Simulation summary

According to DFT-PBEsol, TaP (I41md) (+3% biaxial strain in the (100) plane, other dimensions held) has a reflectance (589 nm) of 49.91 %, a refractive index at a wavelength of 589 nm of 4.223, a refractive index at a wavelength of 193 nm of 2.255 and an extinction coefficient k at 193 nm of 2.876.

According to DFT (r2SCAN), MgHg3Se2Te2 (Cmmm, No. 65) has a reflectance (589 nm) of 46.32 %, a refractive index at a wavelength of 589 nm of 4.198, an extinction coefficient k at 589 nm of 2.065, a refractive index at a wavelength of 193 nm of 1.213 and an extinction coefficient k at 193 nm of 1.662.

At the DFT-PBEsol level, Rh8CuNi (P4/mmm, No. 123) (at a pressure of 16 GPa) shows a reflectance (589 nm) of 81.71 %, a refractive index at a wavelength of 589 nm of 2.092, a refractive index at a wavelength of 193 nm of 0.851 and an extinction coefficient k at 193 nm of 2.079.

According to DFT-PBEsol, La4NiPt3Sn2 (Cm, No. 8) (+1% (010) biaxial strain) has a reflectance (589 nm) of 52.28 %, a refractive index at a wavelength of 589 nm of 3.017, an extinction coefficient k at 589 nm of 3.026, a refractive index at a wavelength of 193 nm of 1.150 and an extinction coefficient k at 193 nm of 2.139.

According to DFT (r2SCAN), ScTiRu6B (P42/mmc, No. 131) has a reflectance (589 nm) of 59.89 %, an extinction coefficient k at 589 nm of 3.856, a refractive index at a wavelength of 193 nm of 1.156 and an extinction coefficient k at 193 nm of 2.350.

At the DFT-PBEsol level, SrGeZnSb2 (Cmc21, No. 36) shows a reflectance (589 nm) of 55.10 %, a refractive index at a wavelength of 589 nm of 3.889, an extinction coefficient k at 589 nm of 3.278, a refractive index at a wavelength of 193 nm of 0.653 and an extinction coefficient k at 193 nm of 2.119.

At the MGGAC level, La2Ir3RhGe4 (P-4m2) shows a reflectance (589 nm) of 49.89 %, a refractive index at a wavelength of 589 nm of 2.459, an extinction coefficient k at 589 nm of 2.768, a refractive index at a wavelength of 193 nm of 2.092 and an extinction coefficient k at 193 nm of 1.907.

According to DFT-PBEsol, Mg3SnF2 (Cmcm, No. 63) (at a pressure of 1 GPa) has a reflectance (589 nm) of 60.99 %, a refractive index at a wavelength of 589 nm of 3.889, an extinction coefficient k at 589 nm of 3.997, a refractive index at a wavelength of 193 nm of 0.431 and an extinction coefficient k at 193 nm of 1.529.